Calculations on the fourth transition state in the aqueous cleavage of the Si-N bond of SiF3-N(SiH3)2 (a cluster model of silicon nitride) by water (helped by H3PO4) (3 further explicit waters, etchant at 1 mol/L, associative path; at this point: Si-N breaks) with B3LYP-D4/C-PCM yield a Si–N distance to the leaving group of 2.347 angstrom and an imaginary frequency (absolute value) of 178 cm⁻¹. With B3LYP-D4/C-PCM, we obtain for the second intermediate in the aqueous cleavage of the Si-N bond of SiF2-NH in the ring SiF2NH(SiH2NH)2 (a cluster model of silicon nitride) by OH⁻ (3 further explicit waters, etchant at 1 mol/L, associative path; at this point: adduct) a Si–N distance to the leaving group of 2.021 angstrom, a new Si–O bond length of 1.640 angstrom and an angle of the new bond relative to the bond to the leaving group of 91 deg. Calculations on the second intermediate in the aqueous cleavage of the Si-N bond of Si(OSiH3)2(NH2)-NHSiH3 (a cluster model of silicon oxynitride) by H3PO4 (3 further explicit waters, etchant at 1 mol/L, associative path; at this point: adduct) with B3LYP-D4/C-PCM yield a Si–N distance to the leaving group of 1.957 angstrom. With ωB97X-D3(BJ), we obtain for the reaction of SiHCl3 with (CH3)2NNH2 to form SiHCl2NHN(CH3)2 and HCl in the gas phase a d(Si–N) of the new bond in the first product of 1.69 angstrom, a MBO of the newly formed Si–N bond in product 1 of 1.26, a Hirshfeld partial charge on the Si atom of the first product of 0.37 e, a r(H–Cl) for the bond formed in the second product of 1.28 angstrom and a H-Cl Mayer BO (bond formed, product 2) of 0.99. With B3LYP-D4/C-PCM, we obtain for the first intermediate in the aqueous cleavage of the Si-N bond of Si(NH2)2F-NHSiH3 (a cluster model of silicon nitride) by water (helped by F⁻) (3 further explicit waters, etchant at 1 mol/L, associative path; at this point: adduct) a Si–N distance to the leaving group of 1.746 angstrom, a new Si–O bond length of 1.822 angstrom and an angle of the new bond relative to the bond to the leaving group of 91 deg. With B3LYP-D4/C-PCM, we obtain for the first transition state in the aqueous cleavage of the Si-N bond of Si(OSiH3)(NH2)2-NHSiH3 (a cluster model of silicon oxynitride) by water (3 further explicit waters, in pure water, associative path; at this point: Si-O forms) a Si–N distance to the leaving group of 1.696 angstrom, an imaginary frequency (absolute value) of 67 cm⁻¹, a r(Si–O, forming) of 2.924 angstrom and an angle between the incoming and leaving groups at the reaction center of 73 deg. With B3LYP-D4/C-PCM, we obtain for the third transition state in the aqueous cleavage of the Si-N bond of Si(NHSiH3)3-NH2 (a cluster model of silicon nitride) by water (helped by acetic acid) (3 further explicit waters, etchant at 1 mol/L, associative path; at this point: Si-N breaks) a Si–N distance to the leaving group of 2.512 angstrom and an imaginary frequency (absolute value) of 103 cm⁻¹. With B3LYP-D4/C-PCM, we obtain for the fifth transition state in the aqueous cleavage of the Si-N bond of SiF3-N(SiH3)2 (a cluster model of silicon nitride) by water (helped by H2SO4) (3 further explicit waters, etchant at 1 mol/L, its parts already together, associative path; at this point: Si-N breaks) a Si–N distance to the leaving group of 2.581 angstrom and an imaginary frequency (absolute value) of 86 cm⁻¹. With B3LYP-D4/C-PCM, we obtain for the first intermediate in the aqueous cleavage of the Si-N bond of Si(NH2)3-NHSi(CH3)3 (a cluster model of SiCN) by acid hydrolysis with H3O⁺ (3 further explicit waters, etchant at 1 mol/L, associative path; at this point: adduct) a Si–N distance to the leaving group of 1.749 angstrom, a new Si–O bond length of 1.921 angstrom and an angle of the new bond relative to the bond to the leaving group of 91 deg. Calculations on the transition state of the gas-phase reaction Zr(N(CH3)2)4 + cyclo[CH2SiH2CH2SiH2] → Zr(CH2SiH2CH2SiH2N(CH3)2)(N(CH3)2)3 (singlet path; second reactant: a molecular model of a carbosilane ring of two Si; surface modeled: a low-k organosilicate) with ωB97X-D3(BJ) (remark: another of the model's groups binds in the highest saddle, which may lie too low) yield a length of the developing silicon–nitrogen bond of 1.89 angstrom and a Mayer bond order (MBO) of the Si–N bond being formed of 0.73. With ωB97X-D3(BJ), we obtain for the gas-phase protolysis SiH3N(CH3)2 + N2H4 → SiH3NHNH2 + HN(CH3)2 a d(Si–N) of the new bond in the first product of 1.72 angstrom, a MBO of the newly formed Si–N bond in product 1 of 1.12, a Hirshfeld partial charge on the Si atom of the first product of 0.34 e, a r(H–N) for the bond formed in the second product of 1.01 angstrom and a H-N Mayer BO (bond formed, product 2) of 0.98. Calculations on gaseous Si(NH2)(NMe2)3 (name: aminotris(dimethylamino)silane) with ωB97X-D3(BJ) yield a central atom–ligand distance d(Si–N) of 1.722 angstrom, a smallest ∠(N–Si–N) of 105 deg and a largest N–Si–N bond angle of 113 deg. Calculations on the second intermediate in the aqueous cleavage of the Si-N bond of Si(OH)3-NHCH3 (a cluster model of SiCN) by water (3 further explicit waters, in pure water, associative path; at this point: adduct) with B3LYP-D4/C-PCM yield a Si–N distance to the leaving group of 1.988 angstrom. Calculations on the first intermediate in silicon nitride wet etching, modeled as aqueous Si-N hydrolysis of the SiF3-NH2 cluster with assistance from H3PO4 (3 further explicit waters, etchant at 1 mol/L, associative path; at this point: adduct) with B3LYP-D4/C-PCM yield a Si–N distance to the leaving group of 1.737 angstrom, a new Si–O bond length of 1.730 angstrom and an angle of the new bond relative to the bond to the leaving group of 119 deg. Calculations on the reaction of SiHCl3 with HN(CH3)2 to form SiCl3N(CH3)2 and H2 in the gas phase with ωB97X-D3(BJ) yield a d(Si–N) of the new bond in the first product of 1.68 angstrom, a MBO of the newly formed Si–N bond in product 1 of 1.27, a Hirshfeld partial charge on the Si atom of the first product of 0.38 e, a r(H-H) for the newly formed bond in product 2 of 0.76 angstrom and a Mayer bond order between the two newly bonded H atoms of the second product of 1.00. Calculations on the fourth transition state in the aqueous cleavage of the Si-N bond of Si(OH)3-NH2 (a cluster model of silicon nitride) by F⁻ (2 further explicit waters, etchant at 1 mol/L, associative path; at this point: Si-N breaks) with B3LYP-D4/C-PCM yield a Si–N distance to the leaving group of 2.383 angstrom and an imaginary frequency (absolute value) of 187 cm⁻¹.